{"compound": "YRh3Ge2", "space_group": "P63/mmc", "method": "DFT-r2SCAN", "field gradient Vzz (Y) [×10²¹ V/m²]": -3.19, "field gradient's asymmetry (Y)": 0.00, "field gradient Vzz (Ge) [×10²¹ V/m²]": 5.90, "field gradient's asymmetry (Ge)": 0.00, "quadrupole coupling size (Ge) [MHz]": 28.0, "highest NQR line (Ge) [MHz]": 4.66}
{"compound": "Cu2 Dy1 Ga1 O7 Sr2", "space_group": "Ima2", "method": "DFT-HSE06", "remark": "4f moments left out", "sizes of the largest moments within atomic spheres (Cu) [μB]": 0.68}
{"compound": "In1 Pd7 Sn2", "space_group": "I4/mmm", "method": "DFT-r2SCAN", "mean Bader basin volume (Pd) [Å³]": 18.5, "mean Bader basin volume (In) [Å³]": 14.8, "mean Bader basin volume (Sn) [Å³]": 17.2}
{"compound": "Ti4NiRh3", "space_group": "P4/mmm", "method": "DFT-r2SCAN", "wavelength (dip in reflectance) [nm]": 560, "reflectance (dip in reflectance) [%]": 41}
{"compound": "Cd6PdO8", "space_group": "Fm-3m", "method": "DFT-r2SCAN", "electron density of states mass [m_e]": 0.23, "effective density of conduction states at 300 K [per cm³]": 2.7e+18, "distance to the next conduction band [eV]": 1.80, "hole mass [m_e]": 1.1, "hole density of states mass [m_e]": 2.3, "effective density of valence states at 300 K [per cm³]": 9e+19}
{"compound": "Nb6 Sc1 Sn6", "space_group": "P6/mmm", "method": "DFT-r2SCAN", "bulk modulus [GPa]": 121}
{"compound": "In1 K3 O9 Pu2", "space_group": "P-3m1", "method": "DFT-r2SCAN", "magnetisation [T]": 0.10}
{"compound": "Fe4Ni5Rh2", "space_group": "P-1", "method": "DFT-r2SCAN", "magnetisation [T]": 1.53, "spin polarisation at Fermi level [%]": -57}
{"compound": "Bi5 La8 Sb1", "space_group": "I-4", "method": "r2SCAN+rVV10", "mean Bader basin volume (La) [Å³]": 26.6, "mean Bader basin volume (Bi) [Å³]": 44.0, "mean Bader basin volume (Sb) [Å³]": 42.6}
{"compound": "Au1 Cu1 Ge2 Sr1", "space_group": "I-4m2", "method": "DFT-r2SCAN", "states at the Fermi level [per eV per atom]": 0.29}
{"compound": "Co1 Cu2 Ni5", "space_group": "I4/mmm", "method": "DFT-r2SCAN", "field gradient Vzz (Co) [×10²¹ V/m²]": 2.27, "field gradient's asymmetry (Co)": 0.00, "quadrupole coupling size (Co) [MHz]": 23.1, "highest NQR line (Co) [MHz]": 4.95, "field gradient Vzz (Cu) [×10²¹ V/m²]": 0.09, "field gradient's asymmetry (Cu)": 0.00}
{"compound": "Li2SnSe3·7H2O", "space_group": "P-1", "method": "r2SCAN+rVV10", "theoretical least direct gap [eV]": 2.44, "theoretical band gap with spin-orbit coupling [eV]": 2.35}
{"compound": "Sr4Zn2Ga", "space_group": "R-3m", "method": "DFT-r2SCAN", "mean Bader basin volume (Sr) [Å³]": 25.4, "mean Bader basin volume (Zn) [Å³]": 47.4, "mean Bader basin volume (Ga) [Å³]": 39.7}
{"compound": "P1 Pt1 Ru1", "space_group": "Pnma", "system": "99Ru Mössbauer parameters", "method": "DFT-r2SCAN", "isomer shift against Ru metal (Ru) [mm/s]": -0.58, "quadrupole coupling (Ru) [mm/s]": -0.23, "field gradient Vzz (Ru) [×10²¹ V/m²]": -3.01, "field gradient's asymmetry (Ru)": 0.40}
{"compound": "Se3 Ti8", "space_group": "C2/m", "method": "DFT-r2SCAN", "plasma frequency [eV]": 0.88, "rms Fermi velocity [×10⁵ m/s]": 0.87, "resistivity times mean free path [×10⁻¹⁶ Ω m²]": 61.1, "lowest plasma frequency [eV]": 0.65, "highest plasma frequency [eV]": 1.13, "resistivity times mean free path along best axis [×10⁻¹⁶ Ω m²]": 39.7}
{"compound": "Ca1 Ga8 Pd4", "space_group": "I4/mmm", "method": "DFT-r2SCAN", "interband ε2 (0.5 eV)": 74, "interband ε2 (0.75 eV)": 55, "interband ε2 (1 eV)": 41, "interband ε2 (1.25 eV)": 31, "interband ε2 (1.5 eV)": 28, "interband ε2 (2 eV)": 24}
{"compound": "Bi2 O1 Y2", "space_group": "C2/m", "method": "r2SCAN+rVV10", "plasma frequency [eV]": 2.46, "rms Fermi velocity [×10⁵ m/s]": 5.37, "resistivity times mean free path [×10⁻¹⁶ Ω m²]": 46.6, "lowest plasma frequency [eV]": 1.17, "highest plasma frequency [eV]": 3.08, "resistivity times mean free path along best axis [×10⁻¹⁶ Ω m²]": 32.7}
{"compound": "V3O5F", "space_group": "P-1", "method": "r2SCAN+U", "net moment [μB per atom]": 0.0}
{"compound": "La5 Se2 Sn2", "space_group": "Cmce", "method": "r2SCAN+rVV10", "field gradient Vzz (Sn) [×10²¹ V/m²]": 13.1, "field gradient's asymmetry (Sn)": 0.38, "field gradient Vzz (Se) [×10²¹ V/m²]": -4.23, "field gradient's asymmetry (Se)": 0.81}
{"compound": "Ga3 Ni2 Y1", "space_group": "P6/mmm", "method": "DFT-r2SCAN", "interband ε2 (0.5 eV)": 96, "interband ε2 (0.75 eV)": 54, "interband ε2 (1 eV)": 34, "interband ε2 (1.25 eV)": 20, "interband ε2 (1.5 eV)": 16, "interband ε2 (2 eV)": 14}
{"compound": "N1 S1 Sc1 Zr1", "space_group": "R3m", "method": "DFT-HSE06", "theoretical band gap [eV]": 0.0}
{"compound": "Au5 Zn1", "space_group": "Cmmm", "method": "DFT-r2SCAN", "remark": "metallic, and in good metals electrons carry most of the heat", "bulk over shear modulus": 7.75, "longitudinal sound speed [km/s]": 3.17, "transverse sound speed [km/s]": 1.05, "mean sound speed [km/s]": 1.20, "Debye temperature [K]": 139, "minimum lattice thermal conductivity [W/(m K)]": 0.44}
{"compound": "C7H11NNiO8", "space_group": "P-1", "method": "r2SCAN+U+rVV10", "mean Bader charge (N) [e]": -1.32, "mean Bader charge (H) [e]": 0.49, "mean Bader charge (Ni) [e]": 1.39, "mean Bader charge (C) [e]": 0.66, "mean Bader charge (O) [e]": -1.26}
{"compound": "Ag3 Br2 Ce1 Cl6", "space_group": "C2/m", "method": "r2SCAN+rVV10", "mean Bader charge (Ag) [e]": 0.67, "mean Bader charge (Ce) [e]": 2.19, "mean Bader charge (Br) [e]": -0.39, "mean Bader charge (Cl) [e]": -0.57}